Computed values

crystal; space group; functional; remark; result
CoPt2Cu2; R-3m; r2SCAN; -; "C13 126.5 GPa; C33 331.5 GPa; C44 60.52 GPa; maximum local spin moment 2.093 Bohr magnetons; ν_VRH 0.323; polycrystalline P-wave velocity 4.660 km/s"
BaCdOPo; P6_3mc, hexagonal; PBEsol; -; "C13 23.48 GPa; C33 50.08 GPa; C44 17.38 GPa; ν_VRH 0.310; polycrystalline P-wave velocity 3.013 km/s; transverse wave speed c_T in a polycrystalline solid 1.581 km/s"
FeRh3Al2; P4/mmm, tetragonal; PBEsol; -; "C13 170.9 GPa; C33 313.5 GPa; C44 127.5 GPa; maximum local spin moment 3.165 Bohr magnetons; ν_VRH 0.296; polycrystalline P-wave velocity 6.287 km/s"
AlGeO3; P-31m, trigonal; PBEsol; -; "C13 66.08 GPa; C33 197.1 GPa; C44 43.71 GPa; ν_VRH 0.277; polycrystalline P-wave velocity 7.423 km/s; transverse wave speed c_T in a polycrystalline solid 4.120 km/s"
Co2PtNiCu4; P3m1, trigonal; PBEsol; -; "C13 117.5 GPa; C33 326.7 GPa; C44 53.16 GPa; maximum local spin moment 1.671 Bohr magnetons; ν_VRH 0.331; polycrystalline P-wave velocity 5.245 km/s"
ZrAuCu; I4mm; PBEsol; -; "C13 132.0 GPa; C33 246.5 GPa; C44 59.41 GPa; ν_VRH 0.388"
Ba2Pt; R-3m, rhombohedral; PBEsol; -; "C13 8.91 GPa; C33 14.64 GPa; C44 4.56 GPa; ν_VRH 0.296; polycrystalline P-wave velocity 1.999 km/s; transverse wave speed c_T in a polycrystalline solid 1.076 km/s"
Mo2AlC; R3m; PBEsol; -; "C13 147.6 GPa; C33 363.6 GPa; C44 139.6 GPa; ν_VRH 0.246; polycrystalline P-wave velocity 7.129 km/s; transverse wave speed c_T in a polycrystalline solid 4.137 km/s"
Fe2Te; P-3m1, trigonal; LDA; -; "C13 27.93 GPa; C33 64.16 GPa; C44 19.19 GPa; maximum local spin moment 2.043 Bohr magnetons; magneto-crystalline anisotropy energy per atom (positive values indicate an easy axis) 0.215 meV atom⁻¹; uniaxial magnetocrystalline anisotropy constant K_u (positive for easy axis) 2.120 MJ/m³"
GdNiAl; P-62m; PBEsol; -; "C13 87.63 GPa; C33 128.1 GPa; C44 59.10 GPa; maximum local spin moment 6.989 Bohr magnetons; ν_VRH 0.327; polycrystalline P-wave velocity 4.407 km/s"
Sr3As2; P-3m1; r2SCAN; doubtful: it relaxed to a cell whose proportions differ from the given one's by over 8%; "C13 30.39 GPa; C33 21.28 GPa; C44 30.07 GPa; ν_VRH 0.293; polycrystalline P-wave velocity 3.156 km/s; transverse wave speed c_T in a polycrystalline solid 1.706 km/s"
CaYSeS; R3m, rhombohedral; PBEsol; -; "C13 51.80 GPa; C33 116.9 GPa; C44 63.36 GPa; ν_VRH 0.237; polycrystalline P-wave velocity 5.541 km/s; transverse wave speed c_T in a polycrystalline solid 3.252 km/s"
Fe6CoPd3Ni2; P4mm, tetragonal; PBEsol; -; "C13 174.8 GPa; C33 283.6 GPa; C44 121.2 GPa; maximum local spin moment 2.916 Bohr magnetons; ν_VRH 0.313"
RuRh2Pt; I4/mmm; PBEsol; -; "C13 216.8 GPa; C33 489.0 GPa; C44 218.9 GPa; ν_VRH 0.254; polycrystalline P-wave velocity 6.049 km/s; transverse wave speed c_T in a polycrystalline solid 3.476 km/s"
CrCoNi2; P4/mmm, tetragonal; PBEsol; doubtful; "C13 178.7 GPa; C33 362.5 GPa; C44 181.6 GPa; maximum local spin moment 1.754 Bohr magnetons; ν_VRH 0.259; polycrystalline P-wave velocity 6.705 km/s"
CoPtCuAl5; P4mm, tetragonal; PBEsol; -; "C13 115.9 GPa; C33 164.4 GPa; C44 54.31 GPa; maximum local spin moment 0.183 Bohr magnetons; ν_VRH 0.336; polycrystalline P-wave velocity 5.275 km/s"
Mg2CdZn2S5; I-4m2; PBEsol; -; "C13 56.87 GPa; C33 86.13 GPa; C44 30.27 GPa; ν_VRH 0.346; polycrystalline P-wave velocity 5.250 km/s; transverse wave speed c_T in a polycrystalline solid 2.545 km/s"
Al2GeSe; I-42d, tetragonal; PBEsol; -; "C13 45.66 GPa; C33 91.41 GPa; C44 38.90 GPa; ν_VRH 0.284; polycrystalline P-wave velocity 5.303 km/s; transverse wave speed c_T in a polycrystalline solid 2.912 km/s"
ScInTe2; R-3m, rhombohedral; PBEsol; -; "C13 25.86 GPa; C33 65.93 GPa; C44 35.72 GPa; ν_VRH 0.232; polycrystalline P-wave velocity 3.450 km/s; transverse wave speed c_T in a polycrystalline solid 2.037 km/s"
scheelite-type SrCrO4; -; PBEsol; -; "C13 53.64 GPa; C33 112.6 GPa; C44 35.55 GPa; ν_VRH 0.319; polycrystalline P-wave velocity 5.324 km/s; transverse wave speed c_T in a polycrystalline solid 2.746 km/s"
CaLa2P; R-3m, rhombohedral; PBEsol; -; "C13 15.21 GPa; C33 39.73 GPa; C44 8.73 GPa; ν_VRH 0.295; polycrystalline P-wave velocity 3.176 km/s; transverse wave speed c_T in a polycrystalline solid 1.713 km/s"
VPdS2; P-6m2; PBEsol; -; "C13 74.88 GPa; C33 504.7 GPa; C44 33.95 GPa; ν_VRH 0.298; polycrystalline P-wave velocity 5.917 km/s; transverse wave speed c_T in a polycrystalline solid 3.171 km/s"
Hf2AgCu; P4mm; PBEsol; -; "C13 114.2 GPa; C33 181.2 GPa; C44 79.38 GPa; ν_VRH 0.309; polycrystalline P-wave velocity 4.144 km/s; transverse wave speed c_T in a polycrystalline solid 2.178 km/s"
Cs3TaO4; I-42m, tetragonal; PBEsol; -; "C13 25.01 GPa; C33 37.04 GPa; C44 8.15 GPa; ν_VRH 0.386; polycrystalline P-wave velocity 2.771 km/s; transverse wave speed c_T in a polycrystalline solid 1.195 km/s"